Within r2SCAN+rVV10 with HSE06 band edges, a film of NiSi(001) on MgF₂(100) (remark: this method failed a lab check: a barrier's change between two metals on one substrate) is found to have an electron barrier of 2.36 eV and a hole barrier of 7.27 eV.
Within HSE06 + SOC, the ZnS₁₋ₓSeₓ (x = 0.125)–Zn₀.₇₅Cd₀.₂₅S₀.₉₃₇₅Te₀.₀₆₂₅ heterointerface, pseudomorphic on ZnS₀.₈₇₅Se₀.₁₂₅(001) is found to have an electron barrier from the first layer into the second of -0.386 eV, a hole barrier from the first layer into the second of -0.357 eV, a calculated first layer's gap of 3.178 eV and a calculated second layer's gap of 2.434 eV.
Within r2SCAN+rVV10, the ferroelectric orthorhombic HfO₂(110)/NiAl(110) interface (remark: this method missed its lab check) is found to have a static permittivity of the film's bulk crystal along the normal of 20.6 and an electronic permittivity of the film's bulk crystal along the normal of 4.78.
Within r2SCAN+rVV10 with HSE06 band edges, a GdAlO₃(100)/Lu₂WO₆(001) junction (remark: 4f levels left out) is found to have a valence offset (film less substrate) of -0.14 eV and a conduction offset (film less substrate) of 1.95 eV.